Within r2SCAN meta-GGA, Cu1 O2 Pd1 in Pmna is found to have a net moment of 0.0 μB/atom.
YInWO6 in P2/c was studied in r2SCAN meta-GGA, where its volume equals 12 Å³/atom.
Within DFT (PBEsol), Ge15 Sb1 Ta48 in P1 is found to have a net moment of 0.0 μB/atom.
CaBePF in P4/nmm was studied in HSE06 with spin-orbit coupling where it matters, averaged at 300 K, over all directions, where its mean hole mass in HSE06 equals 0.54 mₑ.
Cd(OH)Cl in P-3m1 was studied in G0W0 with spin-orbit coupling, where its computed band gap equals 4.4 eV.
Within r2SCAN meta-GGA, Lu2 O12 Si3 Sr3 in Ia-3d is found to have a net moment of 0.0 μB/atom.
Within PET-MAD, a (112)-oriented As2 Ba2 O1 Zn2 surface in P-4m2 is found to have an adsorption energy of whole CH4 by a learned potential, which relaxed the structures of -0.18 eV.
Ni1 Pd3 in P4/nmm was studied in r2SCAN meta-GGA, where its density equals 11.28 g/cm³, its cohesive energy equals 4.23 eV/atom and its states at Fermi level equals 1.052 per eV per atom.